Relaxed structures from a DFT study of interstitial H near the interface of HfO2 on Ge(001)

They can include metastable forms and reference structures, such as a clean host or a free molecule. Learned potentials proposed many of the starting structures, and made any amorphous part.

A periodic cell (Ge88H5Hf37O86, charge -1), relaxed in r2SCAN:
216
Lattice="11.3521 0 0 0 11.3521 0 -0.0988 -0.4446 27.7928" pbc="T T T"
Ge 0.315 2.403 0.468
Ge 8.131 5.496 0.529
Ge 5.841 7.927 0.487
Ge 11.108 8.723 0.464
Ge 2.626 0.019 0.627
Ge 5.094 3.205 0.627
Ge 3.267 4.96 0.603
Ge 8.804 11.23 0.689
Ge 9.813 6.992 1.677
Ge 7.07 9.757 1.707
Ge 4.191 1.354 1.92
Ge 1.436 4.06 1.919
Ge 4.17 6.862 1.91
Ge 6.906 4.064 2.029
Ge 1.291 9.866 1.997
Ge 10.072 1.368 2.078
Ge 11.282 5.582 3.151
Ge 8.476 8.39 3.24
Ge 5.661 11.209 3.188
Ge 2.772 8.384 3.271
Ge 2.768 2.658 3.43
Ge 8.475 2.726 3.353
Ge 5.616 5.582 3.442
Ge 0.005 11.245 3.526
Ge 7.063 1.239 4.698
Ge 9.9 4.216 4.702
Ge 1.346 6.952 4.665
Ge 4.235 9.828 4.674
Ge 4.194 4.119 4.789
Ge 7.072 7.033 4.758
Ge 9.856 9.782 4.759
Ge 1.415 1.309 4.907
Ge 5.668 2.698 6.131
Ge 2.767 5.568 6.13
Ge 11.317 8.374 6.128
Ge 11.301 2.788 6.177
Ge 8.504 5.626 6.165
Ge 5.647 8.451 6.152
Ge 2.873 11.223 6.212
Ge 8.464 11.222 6.159
Ge 7.081 4.154 7.536
Ge 4.199 7.002 7.522
Ge 4.294 1.316 7.618
Ge 9.88 1.327 7.554
Ge 1.382 4.192 7.595
Ge 9.921 7.022 7.624
Ge 1.392 9.792 7.553
Ge 7.076 9.842 7.61
Ge -0.028 -0.102 8.942
Ge 5.636 5.591 8.922
Ge 5.72 -0.082 9.046
Ge 2.839 2.774 8.972
Ge 8.506 2.771 8.98
Ge -0.013 5.604 9.028
Ge 2.798 8.391 8.98
Ge 8.521 8.471 9.053
Ge 1.397 1.321 10.32
Ge 4.244 9.813 10.348
Ge 4.231 4.223 10.401
Ge 9.928 4.181 10.418
Ge 7.066 6.989 10.354
Ge 7.112 1.401 10.45
Ge 1.367 7.045 10.465
Ge 9.945 9.934 10.513
Ge 2.819 -0.106 11.696
Ge 0.045 2.735 11.779
Ge 5.708 2.868 11.808
Ge 8.413 5.538 11.793
Ge 5.643 8.392 11.767
Ge 2.799 5.624 11.851
Ge -0.003 8.476 11.946
Ge 8.61 0.118 11.963
Ge 4.207 1.362 13.039
Ge 7.072 9.936 13.079
Ge 1.404 4.155 13.229
Ge 9.849 6.975 13.229
Ge 7.429 3.826 13.306
Ge 4.279 6.949 13.282
Ge 1.567 9.869 13.286
Ge 10.203 1.442 13.494
Ge 6.018 5.548 14.252
Ge 5.504 -0.139 14.408
Ge 11.026 5.3 14.496
Ge 8.231 8.362 14.505
Ge 2.766 2.565 14.573
O 6.83 7.197 14.677
Ge 3.241 8.712 14.658
Ge 0.508 0.114 14.834
O 4.352 10.074 15.237
Ge 10.136 3.166 15.296
O 1.8 1.284 15.523
H 6.262 0.55 15.553
H 0.433 6.018 15.594
O 3.867 3.238 15.704
O 5.901 5.239 16.019
H 0.017 2.719 16.127
O 2.553 8.524 16.248
O 8.063 8.828 16.233
O 11.071 10.81 16.232
O 3.04 5.806 16.278
O 8.931 2.976 16.599
O 8.496 5.941 16.662
Hf 6.606 7.132 16.813
O 11.267 7.954 17.059
O 5.018 8.158 17.1
Hf 4.048 4.495 17.338
O 4.302 0.632 17.406
Hf 7.522 4.196 17.433
Hf 1.799 6.923 17.41
O 8.004 0.561 17.475
O 5.81 3.074 17.488
Hf 4.061 9.862 17.564
O 2.096 10.631 17.621
Hf 2.362 1.256 17.916
O 2.324 3.309 17.867
O 0.234 5.645 17.883
Hf 0.248 9.764 17.965
Hf 6.178 1.183 18.053
Hf 8.113 9.89 18.099
Hf 9.817 6.774 18.18
O 6.107 10.337 18.204
O 5.779 5.699 18.339
Hf 9.663 1.641 18.479
O 7.632 7.747 18.498
O 0.453 1.331 18.625
O 9.874 10.936 18.626
O 2.806 5.635 18.796
O 8.253 5.269 18.949
O 1.838 8.328 18.891
O 7.977 2.727 19.04
O 10.436 3.542 18.983
O 9.891 8.674 19.023
Hf 0.975 4.201 19.122
O 3.995 9.883 19.588
O 2.809 1.086 19.891
O 4.205 3.708 19.949
Hf 6.748 6.48 19.907
O 5.737 0.962 19.959
O 0.543 10.301 20.015
O 10.16 6.185 20.093
O 7.829 10.24 20.128
Hf 9.077 4.123 20.449
O 5.968 8.202 20.523
O 10.026 1.413 20.634
O 1.193 2.917 20.743
Hf 2.398 9.122 20.709
Hf 9.761 10.029 20.706
Hf 5.786 10.267 20.677
Hf 3.366 5.42 20.783
Hf 0.847 0.912 20.855
O 1.254 5.413 20.859
Hf 4.383 2.062 20.994
O 7.818 5.508 21.317
O 3.313 7.372 21.255
O 5.326 5.789 21.438
O 10.443 4.374 21.918
Hf 10.864 6.633 21.909
O 9.404 8.402 21.851
O 8.074 3.093 22.018
O 0.785 8.285 21.97
O 4.113 9.57 22.038
O 1.896 10.828 22.048
O 5.307 0.346 22.334
O 10.717 10.971 22.285
Hf 5.079 7.769 22.381
O 8.101 0.252 22.525
O 3.097 1.763 22.508
Hf 0.948 3.94 22.512
O 2.992 4.439 22.538
O 5.281 3.132 22.628
Hf 9.42 1.659 22.669
Hf 6.73 4.521 22.715
O 6.652 9.262 22.734
O 0.264 1.937 23.031
O 6.683 6.734 23.343
Hf 3.524 -0.138 23.35
O 9.481 6.413 23.417
Hf 0.552 9.724 23.393
O 0.734 5.824 23.456
Hf 8.301 8.165 23.639
Hf 6.67 -0.213 23.876
Hf 3.695 3.242 24.002
O 2.408 9.666 24.212
O 4.516 7.475 24.307
O 9.522 3.38 24.438
O 10.29 8.925 24.405
O 1.621 3.629 24.561
O 7.26 4.634 24.643
O 9.616 0.921 24.665
O 4.865 10.456 24.72
O 2.823 1.353 24.894
O 6.973 1.525 24.937
O 4.697 4.724 24.902
O 7.978 9.878 24.891
Hf 0.828 1.663 25.012
O 0.362 -0.327 25.084
Hf 9.233 5.356 25.081
Hf 5.985 6.285 25.263
Hf 1.36 5.687 25.4
O 8.023 7.021 25.47
Hf 3.586 8.81 25.594
Hf 9.77 10.482 25.591
Hf 8.557 2.266 25.798
O 2.135 7.442 25.806
O 10.917 5.694 26.113
O 10.967 2.286 26.626
O 5.189 7.791 26.647
O 2.464 4.751 26.842
O 8.567 4.089 26.937
O 8.617 0.437 27.013
H 5.485 2.361 27.019
H 0.388 7.921 26.972
O 3.275 9.913 27.243
O 1.436 0.785 27.635
O 6.654 6.02 27.61
O 9.899 9.639 27.596

A periodic cell (Ge88H5Hf37O86, charge +1), relaxed in r2SCAN:
216
Lattice="11.3521 0 0 0 11.3521 0 -0.0988 -0.4446 27.7928" pbc="T T T"
Ge 0.383 2.433 0.518
Ge 8.23 5.505 0.524
Ge 5.935 7.915 0.492
Ge 11.155 8.738 0.501
Ge 2.678 0.058 0.601
Ge 3.368 4.976 0.611
Ge 5.174 3.208 0.651
Ge 8.836 11.27 0.695
Ge 9.867 7.003 1.706
Ge 7.122 9.77 1.718
Ge 4.241 1.363 1.929
Ge 1.509 4.102 1.922
Ge 4.247 6.874 1.923
Ge 6.988 4.083 2.032
Ge 1.351 9.898 1.992
Ge 10.125 1.373 2.097
Ge 11.332 5.589 3.17
Ge 5.698 11.206 3.2
Ge 2.825 8.397 3.267
Ge 8.519 8.4 3.26
Ge 2.817 2.674 3.436
Ge 8.528 2.731 3.37
Ge 5.678 5.582 3.453
Ge 0.05 11.242 3.538
Ge 7.101 1.243 4.703
Ge 9.951 4.212 4.721
Ge 1.393 6.963 4.67
Ge 4.273 9.827 4.69
Ge 4.243 4.128 4.802
Ge 7.113 7.038 4.775
Ge 9.898 9.785 4.778
Ge 1.456 1.315 4.909
Ge 5.697 2.69 6.143
Ge 2.804 5.574 6.141
Ge -0.004 8.362 6.14
Ge -0.009 2.777 6.196
Ge 8.534 5.613 6.17
Ge 5.673 8.441 6.169
Ge 2.896 11.216 6.218
Ge 8.495 11.227 6.169
Ge 7.101 4.149 7.547
Ge 4.307 1.311 7.622
Ge 9.908 1.323 7.574
Ge 1.423 4.186 7.608
Ge 4.217 7.004 7.554
Ge 9.943 7 7.626
Ge 1.414 9.781 7.563
Ge 7.096 9.842 7.61
Ge 5.645 5.57 8.942
Ge -0.016 -0.135 8.953
Ge 5.717 -0.095 9.044
Ge 2.861 2.756 9
Ge 8.526 2.773 8.992
Ge 0.003 5.578 9.03
Ge 2.804 8.386 9.014
Ge 8.526 8.448 9.033
Ge 1.399 1.301 10.327
Ge 7.149 1.352 10.428
Ge 4.256 4.201 10.449
Ge 9.956 4.159 10.444
Ge 7.056 6.996 10.354
Ge 4.242 9.825 10.381
Ge 1.373 6.999 10.476
Ge 9.953 9.86 10.496
Ge 2.819 -0.078 11.735
Ge 0.021 2.663 11.808
Ge 5.733 2.777 11.816
Ge 8.525 5.661 11.774
Ge 5.627 8.381 11.784
Ge 8.594 0.019 11.906
Ge 2.747 5.547 11.887
Ge -0.015 8.41 11.955
Ge 4.222 1.374 13.126
Ge 7.064 9.899 13.102
Ge 7.282 4.111 13.197
Ge 1.277 4.145 13.287
Ge 4.163 6.991 13.262
Ge 1.465 9.901 13.253
Ge 10.032 1.374 13.449
Ge 9.928 6.932 13.383
Ge 5.887 5.694 14.336
Ge 5.488 -0.188 14.44
Ge 2.644 2.53 14.582
Ge 9.195 3.393 14.618
Ge 8.217 8.355 14.575
Ge 3.137 8.78 14.639
Ge 0.301 0.046 14.798
Ge 10.952 5.167 14.752
O 6.72 7.294 14.771
O 1.724 1.113 15.305
O 4.334 10.032 15.283
H 6.237 0.51 15.583
O 5.777 5.299 16.074
O 3.3 2.919 16.186
O 10.939 10.611 16.181
O 2.48 8.571 16.263
O 8.008 8.823 16.316
O 8.692 3.077 16.37
O 2.922 5.748 16.403
O 8.332 5.988 16.712
H 0.015 5.16 16.764
Hf 6.482 7.217 16.906
H 0.276 2.781 17.121
O 7.88 0.55 17.246
O 0.088 1.833 17.196
O 11.24 7.936 17.17
O 4.848 8.142 17.316
O 4.212 0.637 17.35
Hf 1.771 7.016 17.448
O 5.624 3.117 17.491
Hf 7.357 4.306 17.474
Hf 2.337 1.456 17.609
Hf 3.795 4.442 17.588
Hf 3.889 9.894 17.601
O 1.929 10.842 17.61
O 0.123 5.537 17.681
Hf 9.48 1.754 17.945
Hf 6.082 1.205 17.962
Hf 0.17 9.841 18.018
Hf 8.1 10 18.115
O 1.96 3.444 18.187
Hf 9.658 6.95 18.168
O 6.039 10.36 18.223
O 5.806 5.689 18.427
O 9.86 -0.111 18.605
O 7.633 7.741 18.57
O 7.845 2.652 18.881
O 2.615 5.785 18.932
O 1.847 8.515 18.862
O 9.778 8.91 18.942
O 10.335 3.374 19.006
O 8.328 5.223 19.032
Hf 0.647 4.429 19.45
O 3.923 10.016 19.612
O 2.595 1.234 19.698
O 4.111 3.831 19.811
O 5.595 1.034 19.871
O 10.533 6.39 19.867
Hf 6.77 6.442 19.998
O 7.78 10.404 20.095
O 0.465 10.516 20.064
Hf 8.904 3.802 20.487
O 6.007 8.209 20.539
Hf 5.754 10.299 20.603
Hf 4.205 2.12 20.799
O 1.161 3.008 20.827
Hf 2.418 9.156 20.756
O 10.178 1.388 20.905
Hf 3.327 5.485 20.856
Hf 9.704 10.386 20.855
O 1.247 5.561 21.11
Hf 0.971 0.969 21.174
O 7.754 5.282 21.346
O 3.354 7.425 21.263
O 5.299 5.791 21.487
O 10.432 4.419 21.64
Hf 10.881 6.74 21.838
O 9.495 8.538 21.807
O 0.877 8.272 22.015
O 4.203 9.58 22.024
O 8.041 2.926 22.137
O 2.005 10.755 22.092
O 5.436 0.33 22.299
O 3.023 1.675 22.363
Hf 5.146 7.785 22.415
O 8.393 -0.002 22.463
O 5.195 3.067 22.456
O 2.908 4.401 22.538
O 10.9 10.961 22.489
Hf 0.854 3.998 22.645
Hf 9.489 1.604 22.834
Hf 6.649 4.43 22.825
O 6.73 9.231 22.773
O 0.362 1.952 23.113
Hf 3.663 -0.152 23.35
O 9.464 6.442 23.283
O 6.764 6.725 23.321
Hf 0.672 9.655 23.508
O 0.543 5.795 23.598
Hf 8.389 8.209 23.604
Hf 6.786 -0.246 23.812
Hf 3.707 3.209 23.921
O 2.582 9.658 24.217
O 4.598 7.449 24.331
O 9.753 3.421 24.416
O 10.383 8.872 24.46
O 1.673 3.63 24.63
O 4.958 4.657 24.574
O 7.388 1.543 24.658
O 7.451 4.632 24.667
O 5.027 10.505 24.72
O 9.933 0.946 24.786
O 2.928 1.356 24.811
O 8.095 9.905 24.893
Hf 9.389 5.412 25
Hf 0.889 1.594 25.116
O 0.528 10.929 25.216
Hf 6.145 6.297 25.251
O 8.13 7.045 25.429
Hf 1.389 5.68 25.487
Hf 3.668 8.774 25.637
Hf 9.873 10.446 25.646
Hf 8.783 2.325 25.828
O 2.172 7.459 25.779
O 10.965 5.703 26.233
O 5.289 7.779 26.643
O 11.019 2.339 26.679
O 2.692 4.814 26.796
O 8.682 4.102 26.937
O 8.672 0.465 27
H 5.541 2.382 27.026
H 0.402 7.948 26.991
O 3.334 9.939 27.227
O 1.523 0.867 27.583
O 6.757 6.022 27.578
O 9.938 9.655 27.629

A periodic cell (Ge88H5Hf37O86, charge +1), relaxed in r2SCAN:
216
Lattice="11.3521 0 0 0 11.3521 0 -0.0988 -0.4446 27.7928" pbc="T T T"
Ge 0.373 2.431 0.519
Ge 8.211 5.505 0.542
Ge 5.918 7.918 0.507
Ge 11.151 8.731 0.494
Ge 2.675 0.053 0.619
Ge 5.159 3.208 0.646
Ge 3.348 4.978 0.591
Ge 8.832 11.26 0.703
Ge 9.86 7.003 1.708
Ge 7.112 9.768 1.723
Ge 4.235 1.366 1.936
Ge 1.499 4.103 1.919
Ge 4.227 6.869 1.921
Ge 6.972 4.074 2.037
Ge 1.342 9.888 1.994
Ge 10.115 1.372 2.098
Ge 11.326 5.589 3.17
Ge 5.693 11.208 3.201
Ge 2.814 8.392 3.268
Ge 8.511 8.4 3.259
Ge 2.808 2.68 3.434
Ge 8.518 2.727 3.37
Ge 5.662 5.579 3.448
Ge 0.041 11.239 3.533
Ge 7.094 1.241 4.706
Ge 9.942 4.21 4.718
Ge 1.387 6.962 4.672
Ge 4.264 9.826 4.684
Ge 4.234 4.127 4.8
Ge 7.103 7.035 4.765
Ge 9.891 9.785 4.774
Ge 1.445 1.315 4.899
Ge 5.689 2.69 6.138
Ge 2.799 5.572 6.139
Ge -0.011 8.365 6.135
Ge -0.018 2.773 6.19
Ge 8.522 5.613 6.161
Ge 5.666 8.438 6.159
Ge 2.885 11.218 6.205
Ge 8.489 11.224 6.166
Ge 7.093 4.149 7.54
Ge 4.215 7.002 7.548
Ge 4.296 1.31 7.609
Ge 9.898 1.322 7.569
Ge 1.418 4.181 7.599
Ge 9.936 6.998 7.611
Ge 1.407 9.788 7.554
Ge 7.089 9.837 7.6
Ge -0.021 -0.129 8.948
Ge 5.641 5.569 8.941
Ge 5.701 -0.101 9.021
Ge 2.859 2.756 8.993
Ge 8.512 2.771 8.985
Ge -0.004 5.574 9.011
Ge 2.799 8.389 8.996
Ge 8.524 8.443 9.02
Ge 1.398 1.306 10.322
Ge 7.058 6.994 10.347
Ge 7.114 1.353 10.403
Ge 4.247 4.204 10.447
Ge 9.953 4.157 10.427
Ge 1.366 6.999 10.448
Ge 4.239 9.82 10.365
Ge 9.945 9.861 10.477
Ge 2.818 -0.086 11.72
Ge 0.021 2.673 11.799
Ge 5.706 2.765 11.817
Ge 8.524 5.651 11.763
Ge 5.622 8.377 11.769
Ge 8.556 0.011 11.859
Ge 2.745 5.575 11.874
Ge -0.011 8.409 11.928
Ge 4.192 1.361 13.129
Ge 7.044 9.904 13.079
Ge 7.271 4.101 13.181
Ge 1.511 9.844 13.228
Ge 1.326 4.133 13.277
Ge 4.175 6.993 13.257
Ge 10.023 1.32 13.377
Ge 9.89 6.986 13.361
Ge 5.889 5.688 14.326
Ge 5.493 -0.176 14.431
Ge 10.842 5.088 14.548
Ge 2.629 2.522 14.603
Ge 9.144 3.287 14.603
Ge 8.201 8.382 14.566
Ge 0.266 -0.043 14.708
O 6.751 7.267 14.747
Ge 3.163 8.753 14.668
O 1.508 1.222 15.253
O 4.33 10.052 15.257
H 6.27 0.507 15.559
H 11.255 5.334 15.99
O 5.764 5.285 16.052
O 3.329 2.873 16.167
O 10.918 10.667 16.162
O 2.897 5.712 16.328
O 2.506 8.564 16.276
O 8.014 8.831 16.292
O 8.751 3.029 16.363
H 0.366 1.708 16.459
O 8.377 5.956 16.698
Hf 6.539 7.201 16.898
O 11.257 7.991 17.101
O 7.925 0.526 17.246
O 4.917 8.162 17.234
O 4.285 0.627 17.362
O 0.216 1.782 17.418
O 5.675 3.099 17.456
Hf 7.395 4.278 17.467
Hf 3.91 4.514 17.528
Hf 1.767 6.966 17.457
Hf 3.949 9.896 17.596
O 1.994 10.836 17.591
Hf 2.44 1.453 17.731
O 0.192 5.689 17.906
Hf 6.156 1.206 17.999
Hf 9.528 1.734 17.984
Hf 0.207 9.845 18.011
Hf 8.137 9.969 18.137
O 2.175 3.471 18.224
Hf 9.765 6.919 18.176
O 6.075 10.355 18.247
O 5.843 5.691 18.386
O 9.862 -0.133 18.643
O 7.661 7.74 18.552
O 7.867 2.613 18.872
O 2.891 5.87 18.851
O 1.789 8.489 18.888
O 9.83 8.901 18.929
O 10.323 3.369 19.034
O 8.285 5.17 19.023
Hf 0.723 4.297 19.294
O 3.938 9.966 19.599
O 2.675 1.218 19.737
O 5.64 1.017 19.894
O 4.222 3.809 19.865
Hf 6.807 6.449 19.984
O 10.188 6.462 20.042
O 7.8 10.377 20.115
O 0.494 10.532 20.064
Hf 8.933 3.865 20.515
O 6.02 8.204 20.537
Hf 5.766 10.288 20.606
O 1.136 2.94 20.81
Hf 3.355 5.483 20.805
Hf 2.413 9.137 20.757
O 10.179 1.356 20.912
Hf 4.285 2.119 20.866
O 1.222 5.515 20.916
Hf 9.716 10.396 20.874
Hf 0.969 0.941 21.206
O 3.341 7.411 21.307
O 7.776 5.33 21.369
O 5.319 5.801 21.476
O 10.41 4.39 21.753
Hf 10.866 6.74 21.864
O 9.497 8.583 21.884
O 0.865 8.285 22.005
O 4.214 9.584 22.024
O 8.026 2.947 22.122
O 2.02 10.739 22.103
O 5.429 0.345 22.306
O 3.032 1.678 22.39
Hf 5.148 7.783 22.41
O 8.387 0.036 22.484
O 5.221 3.068 22.52
O 2.928 4.384 22.478
O 10.919 10.968 22.505
Hf 0.88 3.993 22.58
Hf 9.487 1.645 22.83
Hf 6.651 4.461 22.822
O 6.732 9.239 22.777
O 0.349 1.966 23.123
O 6.759 6.731 23.341
Hf 3.659 -0.148 23.356
O 9.493 6.449 23.352
O 0.668 5.827 23.512
Hf 0.668 9.644 23.517
Hf 8.386 8.217 23.63
Hf 6.781 -0.238 23.818
Hf 3.69 3.229 23.932
O 2.567 9.676 24.241
O 4.599 7.481 24.336
O 9.688 3.418 24.441
O 10.393 8.877 24.503
O 1.668 3.649 24.597
O 4.894 4.7 24.608
O 7.315 1.544 24.714
O 7.394 4.633 24.686
O 5.019 10.503 24.729
O 9.885 0.953 24.784
O 2.918 1.373 24.836
O 8.093 9.912 24.902
Hf 9.333 5.406 25.047
Hf 0.888 1.616 25.108
O 0.514 -0.392 25.214
Hf 6.109 6.307 25.26
Hf 1.401 5.699 25.432
O 8.099 7.043 25.469
Hf 3.67 8.794 25.642
Hf 9.872 10.462 25.651
Hf 8.736 2.313 25.837
O 2.178 7.472 25.789
O 10.975 5.709 26.173
O 11.019 2.339 26.683
O 5.272 7.781 26.664
O 2.666 4.807 26.782
O 8.664 0.46 27.02
H 5.539 2.369 27.029
O 8.668 4.111 26.953
H 0.4 7.934 26.987
O 3.347 9.942 27.253
O 1.515 0.857 27.615
O 6.734 6.019 27.613
O 9.936 9.652 27.639

A periodic cell (Ge88H5Hf37O86, charge -1), relaxed in r2SCAN:
216
Lattice="11.3521 0 0 0 11.3521 0 -0.0988 -0.4446 27.7928" pbc="T T T"
Ge 0.333 2.44 0.464
Ge 8.143 5.509 0.535
Ge 5.861 7.94 0.513
Ge 11.091 8.754 0.451
Ge 2.644 0.068 0.604
Ge 5.108 3.214 0.639
Ge 3.293 4.972 0.632
Ge 8.787 11.269 0.69
Ge 9.814 7.009 1.674
Ge 7.076 9.773 1.715
Ge 4.197 1.371 1.933
Ge 1.446 4.078 1.928
Ge 4.184 6.874 1.922
Ge 6.92 4.073 2.032
Ge 1.297 9.891 1.958
Ge 10.082 1.384 2.065
Ge 11.278 5.588 3.149
Ge 8.476 8.397 3.241
Ge 5.655 11.209 3.191
Ge 2.767 8.397 3.253
Ge 2.763 2.664 3.438
Ge 8.483 2.73 3.351
Ge 5.62 5.581 3.447
Ge -0.004 11.24 3.505
Ge 7.062 1.24 4.688
Ge 9.904 4.209 4.701
Ge 1.345 6.957 4.65
Ge 4.228 9.823 4.667
Ge 4.192 4.121 4.791
Ge 7.072 7.034 4.752
Ge 9.854 9.78 4.756
Ge 1.401 1.298 4.89
Ge 5.655 2.684 6.124
Ge 2.756 5.565 6.122
Ge 8.494 5.612 6.147
Ge 5.633 8.436 6.143
Ge 11.314 8.363 6.118
Ge 8.444 11.211 6.149
Ge 11.295 2.767 6.174
Ge 2.852 11.209 6.191
Ge 9.873 1.292 7.542
Ge 7.069 4.141 7.516
Ge 4.182 6.995 7.521
Ge 1.391 9.774 7.544
Ge 4.258 1.3 7.594
Ge 1.382 4.169 7.587
Ge 9.915 6.997 7.593
Ge 7.043 9.834 7.603
Ge 8.482 2.739 8.941
Ge 5.61 5.564 8.906
Ge 11.318 11.208 8.93
Ge 5.629 -0.117 9.032
Ge 2.82 2.736 8.985
Ge -0.025 5.573 9.001
Ge 2.787 8.378 8.991
Ge 8.517 8.451 8.999
Ge 1.367 1.287 10.333
Ge 7.036 6.998 10.288
Ge 7.077 1.334 10.371
Ge 9.941 4.103 10.366
Ge 4.21 4.205 10.413
Ge 1.348 7.012 10.442
Ge 4.178 9.804 10.423
Ge 9.937 9.861 10.47
Ge 8.472 5.57 11.636
Ge 2.684 -0.151 11.814
Ge 8.62 0.097 11.823
Ge 11.3 2.612 11.799
Ge 5.657 2.755 11.769
Ge 5.661 8.386 11.764
Ge 2.748 5.59 11.861
Ge 0.002 8.42 11.946
Ge 7.162 9.911 13.019
Ge 4.162 1.325 13.086
Ge 7.27 4.044 13.105
Ge 1.309 4.102 13.208
Ge 9.826 6.879 13.192
Ge 4.232 6.989 13.24
Ge 10.219 1.103 13.471
Ge 1.288 9.936 13.508
Ge 5.625 -0.119 14.349
Ge 5.988 5.696 14.295
Ge 10.774 5.017 14.429
Ge 9.139 3.133 14.494
Ge 8.425 8.447 14.504
Ge 2.805 2.7 14.583
Ge 3.244 8.84 14.565
O 6.858 7.271 14.701
O 4.505 10.077 15.194
H 1.312 0.911 15.319
Ge 10.806 9.445 15.383
H 6.36 0.635 15.481
O 1.813 1.619 15.749
O 3.94 3.344 15.692
H 11.216 5.387 15.833
O 5.92 5.292 16.044
O 8.594 3.055 16.196
O 3.057 5.809 16.281
O 2.891 8.539 16.251
O 8.03 8.81 16.265
O 0.321 8.287 16.515
O 8.506 5.953 16.695
O 10.459 10.611 16.723
Hf 6.681 7.196 16.824
Hf 1.925 7.052 17.327
O 4.351 0.704 17.425
Hf 7.503 4.186 17.43
Hf 4.097 4.521 17.365
O 5.08 8.088 17.377
Hf 4.2 9.881 17.445
O 5.815 3.053 17.511
O 2.128 10.679 17.464
O 8.259 0.573 17.646
O 6.238 10.408 17.815
Hf 2.458 1.273 17.919
O 2.325 3.342 17.927
O 0.28 5.901 17.864
Hf 6.302 1.151 18.014
Hf 8.361 9.893 18.063
Hf 9.73 6.647 18.244
Hf 0.361 9.883 18.232
O 5.837 5.638 18.384
O 7.714 7.737 18.573
O 10.049 8.591 18.563
O 0.484 1.168 18.668
Hf 9.778 1.573 18.686
O 2.844 5.692 18.804
O 10.516 3.591 18.862
O 1.812 8.34 18.913
O 8.063 2.754 19.003
O 8.304 5.251 18.979
Hf 1.008 4.353 19.106
O 9.897 10.911 19.314
O 4.051 9.905 19.524
O 5.768 0.936 19.905
O 2.892 1.14 19.926
Hf 6.775 6.484 19.916
O 4.28 3.749 19.957
O 7.621 10.166 20.021
O 0.973 10.403 20.059
O 10.196 6.155 20.175
Hf 9.148 4.097 20.471
O 5.955 8.192 20.555
O 1.25 2.994 20.702
Hf 2.489 9.158 20.722
Hf 5.706 10.273 20.685
O 10.067 1.783 20.752
Hf 3.422 5.452 20.784
Hf 0.957 0.951 20.884
O 1.289 5.488 20.899
Hf 4.46 2.095 20.97
Hf 9.238 10.359 21.198
O 7.862 5.502 21.324
O 3.366 7.377 21.307
O 5.369 5.802 21.494
Hf 10.964 6.691 21.946
O 9.412 8.508 21.915
O 10.486 4.311 21.991
O 0.854 8.342 22.023
O 8.085 3.129 22.072
O 4.158 9.594 22.065
O 1.991 10.91 22.145
O 10.845 -0.213 22.236
O 5.379 0.377 22.335
O 8.246 0.28 22.431
Hf 5.128 7.771 22.403
O 3.162 1.82 22.511
Hf 1.042 3.972 22.518
O 3.067 4.487 22.543
O 5.347 3.157 22.627
Hf 6.768 4.569 22.738
O 6.756 9.311 22.727
Hf 9.57 1.914 22.793
O 0.347 2.036 23.159
Hf 3.597 -0.068 23.394
O 9.561 6.457 23.444
O 6.746 6.775 23.384
Hf 0.62 9.834 23.385
O 0.791 5.839 23.474
Hf 8.346 8.171 23.709
Hf 6.72 -0.197 23.882
Hf 3.796 3.286 24
O 4.571 7.507 24.335
O 2.451 9.758 24.282
O 9.523 3.379 24.448
O 10.347 9.023 24.405
O 9.488 0.929 24.643
O 1.743 3.679 24.585
O 7.317 4.664 24.675
O 4.976 10.477 24.713
O 2.995 1.406 24.934
O 6.91 1.577 24.905
O 4.771 4.772 24.909
O 8.008 9.901 24.918
O 0.366 -0.197 25.068
Hf 1.009 1.73 25.128
Hf 9.288 5.373 25.104
Hf 6.035 6.316 25.31
Hf 1.427 5.708 25.425
O 8.103 7.035 25.515
Hf 3.625 8.827 25.618
Hf 9.804 10.548 25.604
Hf 8.482 2.287 25.808
O 2.187 7.47 25.829
O 10.976 5.684 26.122
O 11.014 2.34 26.611
O 5.231 7.829 26.668
O 8.596 4.101 26.943
O 2.513 4.776 26.861
H 0.312 7.95 26.931
O 8.595 0.499 27.016
H 5.482 2.375 27.022
O 3.326 9.969 27.234
O 1.492 0.865 27.565
O 6.665 6.031 27.6
O 9.895 9.696 27.589
